We ran ωB97X-V on the transition state of the gas-phase reaction MoO2(acac)2 + cyclo[NHSiH2NHSiH2] → MoO2(NHSiH2NHSiH2OC(CH3)(CHC(O)(CH3)))(acac) (singlet path; second reactant: a molecular model of a silazane ring of two Si; surface modeled: silicon nitride; acac: acetylacetonate) (remark: another of the model's groups binds in the highest saddle, which may lie too low) and found that its forming Si–O bond length is 1.92 Å and its Mayer bond index for the forming Si-O bond is 0.50.

When the third saddle point along the neutral hydrolysis path of the Si-O bond of Si(OH)2F-OSi(OH)3 (cluster model for SiO2) in water (4 further explicit waters, in pure water, associative path; at this point: H transfer) is calculated with B3LYP-D4/C-PCM, the distance between the central Si and the leaving O is 1.819 Å and the magnitude of the imaginary vibrational frequency is 522 cm⁻¹.

When the first transition state in the aqueous cleavage of the Si-O bond of SiF3-OAl(OH)3⁻ (a cluster model of a silicate of Al) by water (3 further explicit waters, in pure water, associative path; at this point: Si-O forms) is calculated with B3LYP-D4/C-PCM, the distance between the central Si and the leaving O is 1.562 Å, the magnitude of the imaginary vibrational frequency is 77 cm⁻¹, the forming Si–O bond distance is 2.586 Å and the ∠(forming bond, bond to LG) is 83 deg.

We ran B3LYP-D4/C-PCM on the first transition state in the aqueous cleavage of the Si-O bond of Si(C6H5)(OH)2-OSiH3 (a cluster model of a low-k film or a silane's monolayer) by F⁻ (3 further explicit waters, etchant at 1 mol/L, associative path; at this point: Si-F forms) and found that its distance between the central Si and the leaving O is 1.698 Å, its magnitude of the imaginary vibrational frequency is 111 cm⁻¹, its forming Si–F bond distance is 2.115 Å and its ∠(forming bond, bond to LG) is 175 deg.

We ran B3LYP-D4/C-PCM on the intermediate in the aqueous cleavage of the Si-O bond of Si(CH3)(OH)2-OSi(OH)3 (a cluster model of a low-k organosilicate) by HO2⁻ (keeping its O-O bond) (3 further explicit waters, etchant at 1 mol/L, associative path; at this point: adduct) and found that its distance between the central Si and the leaving O is 1.664 Å.

We ran B3LYP-D4/C-PCM on the intermediate in the aqueous cleavage of the Si-O bond of Si(OH)2-O in the ring Si(OH)2O(SiH2O) (a cluster model of strained SiO2) by F⁻ with NH4⁺ (3 further explicit waters, etchant at 1 mol/L, its parts already together, associative path; at this point: adduct) and found that its distance between the central Si and the leaving O is 1.883 Å, its Si-F bond length (entering group) is 1.684 Å and its angle between the newly bound group and the leaving group at the reaction center is 171 deg.

When the second reaction intermediate of Si-O bond breaking in the wet etching of SiO2 by aqueous HF2⁻ (cluster model SiF3-OSiH3) (no further explicit waters, etchant at 1 mol/L, associative path; at this point: adduct) is calculated with B3LYP-D4/C-PCM, the distance between the central Si and the leaving O is 1.982 Å.

When the fifth transition state in the aqueous cleavage of the Si-O bond of SiF3-OAl(OH)2(H2O) (a cluster model of a silicate of Al) by F⁻ (3 further explicit waters, etchant at 1 mol/L, associative path; at this point: Si-O breaks) is calculated with B3LYP-D4/C-PCM, the distance between the central Si and the leaving O is 2.937 Å and the magnitude of the imaginary vibrational frequency is 73 cm⁻¹.